At the DFT (r2SCAN) level, AlB2-type TaB2 in P6/mmm (at 300 K) shows a cubic force at classical thermal amplitudes (% of harmonic) of 14, a percentage contribution of four-phonon processes to the scattering of heat-carrying phonons of 9 and a percent of lattice heat conduction due to interband phonon tunneling of 0.00. At the r²SCAN+rVV10 level, Cs$_2$Ge$_2$Hg$_3$S$_8$ in P$\bar{1}$, No. 2 shows an atomic volume of 27.8 Å³ per atom. At the r²SCAN+rVV10 level, mixed-valence perovskite AuCl$_3$Cs shows a shortest Au–Cl distance of 2.31 Å and a shortest Cs–Cl distance of 3.69 Å. According to HSE06 + spin-orbit coupling, CB electrons in beta-tellurium(IV) oxide has a 900 K Seebeck coefficient when doped to 1e+18 carriers per cubic centimeter of -560 μV K⁻¹, a 900 K Seebeck coefficient when doped to 1e+19 carriers per cubic centimeter of -362 μV K⁻¹ and a 900 K Seebeck coefficient when doped to 1e+20 carriers per cubic centimeter of -175 μV K⁻¹.